Simulation summary

r²SCAN+rVV10 run on isolated slab with 6 metal-atom layers built from bulk P21/c Hf0.5Zr0.5O2 in the (-111) orientation, Hf and Zr in alternate planes, bare, 2 Sm on Hf sites and 1 O vacancy per 44 Å² cell, dopants in the outermost cation layer (remark: not checked against measurements; the k-mesh can miss a band edge; 4f levels left out) finished: ionization energy of the surface near the dopants = 5.57 eV, ionization energy I of the face farther from the dopants = 6.83 eV, surface electron affinity on the side of the slab closer to the dopants = 1.70 eV, χ (surface far from the dopants) = 2.97 eV, calculated VBM–CBM gap (counting any surface states) = 3.87 eV
r²SCAN ΔSCF on r²SCAN+rVV10 geometries run on amorphous SiO2 with 2.1 OSiMe3 and 2.1 OH per nm², Cl atom (in BCl2; bonded to B; one of 2 alike) of reacted BCl3 (split into CH3BCl2 (with CH3 from the slab, with no bond to the surface) and Cl (on Si)), coverage 0.69 per nm² (remark: its lab check passed, but had no case like this; one small patch, and a learned potential made the glass; the surface is metastable, as it has a lower form; other products may be lower) finished: Cl 2p3/2 core-level binding energy (CLBE, from the surface's pre-adsorption vacuum level, aligned to one measured peak) = 205.09 eV
HSE06 run on ferroelectric orthorhombic hafnia, La incorporated on the Hf sublattice (LaHf), spin-1/2 center with charge 0 and roughly C1 symmetry (remark: a lower, rearranged state exists; the electron may be partly the host's own) finished: spin population summed over all Hf atoms = -0.02 electrons, spin population summed over all La atoms = 0.03 electrons, spin population summed over all O atoms = 0.99 electrons
r²SCAN+rVV10 run on hydroxylated α-Al2O3(1-102) surface with 4.1 terminal and 4.1 bridging OH groups per nm², band of the Al-O stretch of OH bonded to Al (5 modes per cell), A_cell = 1.2 nm² finished: average length of the stretching bonds = 1.789 Å, axial component of the bond's Cartesian interatomic force constant = 13.5 eV/Å²